Simulation summary

CdZn4S2Se3 (Imm2), (100) surface, 7.9 Å film | PET-OMat-S (machine-learned potential) | surface energy per unit area 0.30 J/m^2
CsCl-type PdCa, neutral hydrogen interstitial, 32-atom cell, Ca-rich | r2SCAN+SOC (remark: doubtful: it includes the strain energy of another functional's geometry) | formation energy -0.54 eV
Ga2Cu3Y2 (C2/m) | GGA-PBEsol | heat of formation -0.44 eV atom⁻¹
OsOCl2 (Immm), 2D slab, 3 layers | HSE06+D3(BJ) | D(E) averaged from about 0.2 eV below to about 0.2 eV above EF 0.175 states/eV per atom
Cr5MgTeSe7 (R3m) | SevenNet-0 (machine-learned potential) | transverse sound velocity vt of the polycrystalline aggregate 1.919 km/s | θD from the mean sound velocity 227.8 K
Pd13Rh2 (010) surface (P-1), 11.6 Å film | GGA-PBEsol | surface energy per unit area 2.08 J/m^2
Ga3Al3N2P4 (Pm), Ge substituting for Ga (next to 3 N), 1 in 6 | revTPSS (remark: doubtful: it includes the strain energy of another functional's geometry) | energy of substitution 1.46 eV
Pd3Ta2 (I4/mmm) | GGA-PBEsol | elastic constant C33 316.3 GPa | elastic constant C44 115.7 GPa | isotropic Poisson ratio (VRH) 0.334 | longitudinal wave velocity of the polycrystalline aggregate 4.730 km/s | transverse sound velocity vt of the polycrystalline aggregate 2.362 km/s | θD from the mean sound velocity 316.1 K
Ga2Te5 (digallium pentatelluride) (Cmc2_1) | rev-vdW-DF2 | mean atomic volume 32.1 A^3/atom
Ni3Pt2Fe3Mn2 (110) surface (P4mm), 7.3 Å film | r²SCAN (remark: not the ground state) | D(E) averaged from about 0.2 eV below to about 0.2 eV above EF 0.623 states/eV per atom | electron spin polarization in an energy window around EF -56.08 % | maximum site-projected spin moment 4.454 μ_B
ordered ZrBr1.5Cl1.5 (P-62m), substitutional selenium impurity at the bromine site, 1 in 9 | HSE06+D3(BJ) (remark: doubtful) | calculated largest energy gap near the Fermi level 0.473 eV
CdCa2AsSb (100) surface (Cmc2_1), 6.6 Å film | HSEsol | EA 3.65 eV
CuUBa2O6 (100) surface (I4/m), 8.5 Å film | HISS (remark: doubtful: the result may have an error that comes from the set-up or the analysis) | maximum site-projected spin moment 0.659 μ_B
ordered Ni3Si0.5Ge0.5 (Fm-3m) | RPA@r2SCAN | heat of formation -0.30 eV atom⁻¹
IrO2 (P42/mnm), Re substituting for Ir, 1 in 8 | r2SCAN+SOC (remark: doubtful) | total spin magnetic moment of the cell 0.646 μ_B
V3SeS3 (Cm) | MS-PBEl | net magnetic moment μ 1.00 μB per atom
SnZrSe4 (Pmn2_1), 2D slab, 2 layers | r2SCAN+D3(BJ) | D(E) averaged from about 0.2 eV below to about 0.2 eV above EF 0.167 states/eV per atom
perovskite strontium hafnium sulfide (100) surface, 3.5 Å film | HSE | calculated direct gap Eg,dir 1.559 eV
RuWB4 (P-6m2), substitutional hafnium impurity at the tungsten site, 1 in 4 | r²SCAN | D(E) averaged from about 0.4 eV below to about 0.4 eV above EF 0.317 states/eV per atom
LaTiO3 (R-3c), neutral O interstitial, 30-atom cell | HSE12s | D(E) averaged from about 0.4 eV below to about 0.4 eV above EF 0.267 states/eV per atom
MgLu2Ge2 (P4/mbm), (100) surface, 7.1 Å film | optB88-vdW | work function φ 3.22 eV
In3AsSb2 (100) surface (C2/m), 9.1 Å film | HSE | D(E) averaged from about 0.2 eV below to about 0.2 eV above EF 0.339 states/eV per atom
Al2Ba3Ge2 (100) surface (Immm), 4.3 Å film | GGA-PBEsol | work function φ 2.51 eV
Mg3NiO4 (Pm-3m), Pd substituting for Ni, 1 in 8 | GGA-PBEsol | total spin magnetic moment of the cell 0.000 μ_B | maximum site-projected spin moment 1.281 μ_B
monoclinic cobalt monogermanide (C2/m) | BEEF-vdW | D(E) averaged from about 0.4 eV below to about 0.4 eV above EF 0.735 states/eV per atom
Sn8PtPd3 (Pm-3m) | GGA-PBEsol | mean atomic volume 22.4 A^3/atom
PtSnO4 (C2/m), 2D slab, 2 layers | sX-LDA | EA 5.53 eV
InBaGe (11-20) surface (P3m1), 6.8 Å film | r²SCAN | D(E) averaged from about 0.2 eV below to about 0.2 eV above EF 0.435 states/eV per atom
BiCr4Se8 (R-3m), neutral missing chromium atom (site 1 of 2), 26-atom cell | GGA-PBEsol | D(E) averaged from about 0.4 eV below to about 0.4 eV above EF 0.455 states/eV per atom | electron spin polarization in an energy window around EF 71.53 % | total spin magnetic moment of the cell 16.35 μ_B | maximum site-projected spin moment 2.780 μ_B
AuCsS2 (P4/mbm) | HLE17 | calculated band-gap energy 1.47 eV
Cs2ReFBr5 (I4mm), (100) surface, 14.9 Å film | HISS (remark: not the ground state) | valence band maximum below the vacuum level 7.27 eV
Sr4PSbICl (P2/m) | TM | CBM effective mass 0.37 m₀